## Ag8Ni (I4/mmm)
PET-OMat-S (machine-learned potential) results
Voigt–Reuss–Hill shear modulus: 24.36 GPa
Young's modulus (Voigt–Reuss–Hill average): 67.39 GPa
elastic stiffness c11: 137.2 GPa
elastic stiffness c12: 63.01 GPa
elastic stiffness c13: 88.82 GPa
elastic stiffness c33: 111.4 GPa

## InAl2B2As5 (No. 1), P1 site ordering, fraction of unlike pairs = 63%
MACE-MPA-0 (machine-learned potential) results
Voigt–Reuss–Hill shear modulus: 30.67 GPa
Young's modulus (Voigt–Reuss–Hill average): 80.24 GPa
maximum phonon frequency at Γ (simulation cell): 427.6 cm^-1
energy difference ΔE with respect to the Cm arrangement having 37% dissimilar-atom pairs: -11.87 meV atom⁻¹
isotropic Poisson ratio (VRH): 0.308
Vickers hardness HV from an empirical formula: 4.631 GPa

## SrIrIn (No. 62)
SevenNet-l3i5 (machine-learned potential) results
Voigt–Reuss–Hill shear modulus: 21.18 GPa
Young's modulus (Voigt–Reuss–Hill average): 57.61 GPa
isotropic Poisson ratio (VRH): 0.360
speed of sound (longitudinal, polycrystalline): 3.291 km s⁻¹
speed of sound (shear waves, polycrystal): 1.539 km s⁻¹
Debye temperature from elastic constants: 177.8 K

## Ba4SrPbN2Bi2 (Cmmm)
SOGGA results
Voigt–Reuss–Hill shear modulus: 23.30 GPa
Young's modulus (Voigt–Reuss–Hill average): 59.33 GPa
isotropic Poisson ratio (VRH): 0.273
speed of sound (longitudinal, polycrystalline): 3.254 km s⁻¹
speed of sound (shear waves, polycrystal): 1.817 km s⁻¹
Debye temperature from elastic constants: 193.1 K

## Sc4CPb2 (No. 139)
r2SCAN results
Voigt–Reuss–Hill shear modulus: 50.15 GPa
Young's modulus (Voigt–Reuss–Hill average): 124.3 GPa
elastic stiffness c11: 180.6 GPa
elastic stiffness c12: 32.73 GPa
elastic stiffness c13: 30.28 GPa
elastic stiffness c33: 168.4 GPa

## TiW6Al (No. 123)
MACE-MPA-0 (machine-learned potential) results
Voigt–Reuss–Hill shear modulus: 93.66 GPa
Young's modulus (Voigt–Reuss–Hill average): 252.0 GPa
elastic stiffness c11: 405.2 GPa
elastic stiffness c12: 199.5 GPa
elastic stiffness c13: 213.9 GPa
elastic stiffness c33: 381.4 GPa

## CuGaBr4 (No. 82)
r2SCAN results
Voigt–Reuss–Hill shear modulus: 7.02 GPa
Young's modulus (Voigt–Reuss–Hill average): 17.18 GPa
elastic stiffness c11: 15.32 GPa
elastic stiffness c12: 3.37 GPa
elastic stiffness c13: 10.64 GPa

## Rb3ClBr2 (No. 164)
r2SCAN results
Voigt–Reuss–Hill shear modulus: 7.45 GPa
Young's modulus (Voigt–Reuss–Hill average): 19.15 GPa
elastic stiffness c11: 24.37 GPa
elastic stiffness c12: 8.17 GPa
elastic stiffness c13: 12.01 GPa

## NiGa4 (P3121)
SevenNet-l3i5 (machine-learned potential) results
Voigt–Reuss–Hill shear modulus: 16.35 GPa
Young's modulus (Voigt–Reuss–Hill average): 45.18 GPa
elastic stiffness c11: 90.48 GPa
elastic stiffness c12: 50.88 GPa
elastic stiffness c13: 52.78 GPa
elastic stiffness c33: 78.35 GPa

## LiVRhTl (F-43m)
PET-OMat-S+D3(BJ) (machine-learned potential) results
Voigt–Reuss–Hill shear modulus: 29.21 GPa
Young's modulus (Voigt–Reuss–Hill average): 82.31 GPa
elastic stiffness c11: 179.7 GPa
elastic stiffness c12: 135.7 GPa
elastic stiffness c44: 35.29 GPa
isotropic Poisson ratio (VRH): 0.409

## VCr2Mn3 (No. 123)
MACE-MPA-0 (machine-learned potential) results
Voigt–Reuss–Hill shear modulus: 84.51 GPa
Young's modulus (Voigt–Reuss–Hill average): 213.0 GPa
elastic stiffness c11: 267.9 GPa
elastic stiffness c12: 95.36 GPa
elastic stiffness c13: 85.07 GPa
elastic stiffness c33: 266.8 GPa

## Ta2Co7 (No. 12)
MACE-MPA-0 (machine-learned potential) results
Voigt–Reuss–Hill shear modulus: 59.46 GPa
Young's modulus (Voigt–Reuss–Hill average): 164.8 GPa
isotropic Poisson ratio (VRH): 0.386
speed of sound (longitudinal, polycrystalline): 5.226 km s⁻¹
speed of sound (shear waves, polycrystal): 2.253 km s⁻¹
Debye temperature from elastic constants: 329.2 K